PBEsol predicts that ordered Sr0.5Ca0.5I2 in Cmmm has a heat of formation of -1.83 eV atom⁻¹.
r2SCAN+rVV10 gives B3 N2 P1 in R32 a heat of formation of -0.73 eV atom⁻¹.
r2SCAN-L gives Ta2Mo2GeSi in P4mm a heat of formation of -0.20 eV atom⁻¹.
PBEsol gives La4AlGa3 in Cm a heat of formation of -0.52 eV atom⁻¹.
SG4 predicts that Ag1 Ca2 In4 Pt1 in Amm2 has a heat of formation of -0.53 eV atom⁻¹.
rVV10 predicts that Be2 F3 I1 in Cm has a heat of formation of -2.59 eV atom⁻¹.
HSE06 gives Ag1 As1 Cu1 O4 in I-4 (remark: doubtful: it relaxed to a cell whose proportions differ from the given one's by over 8%) a heat of formation of -0.89 eV atom⁻¹.
LAK gives ordered AuMg0.5Zn0.5 in P4/mmm (remark: doubtful: it includes the strain energy of another functional's geometry) a heat of formation of -0.34 eV atom⁻¹.
HSE06 gives Ba1 P1 Pd1 in P63/mmc (remark: doubtful: it includes the strain energy of another functional's geometry) a heat of formation of -1.08 eV atom⁻¹.
PBEsol predicts that Mo2RuCu in Cmmm has a heat of formation of 0.15 eV atom⁻¹.
PBEsol predicts that Ag1 Pd1 Sn1 in Imm2 has a heat of formation of -0.28 eV atom⁻¹.
vdW-DF-C09 predicts that Al2 B1 Ga2 N5 in Imm2 (remark: doubtful: it includes the strain energy of another functional's geometry) has a heat of formation of -1.13 eV atom⁻¹.
r2SCAN gives ordered HfS0.25Se1.75 in P3m1 (remark: doubtful: it includes the strain energy of another functional's geometry) a heat of formation of -1.58 eV atom⁻¹.
PET-OMAD-S+D3(BJ) (machine-learned potential) predicts that Al3 As6 Ga1 In2 in P-4m2 has a heat of formation of -0.25 eV atom⁻¹.
HSE06 gives Al1 In3 S2 Si2 in C2 a heat of formation of -0.28 eV atom⁻¹.
HSE06 predicts that Au1 Bi1 In1 in P63mc has a heat of formation of -0.07 eV atom⁻¹.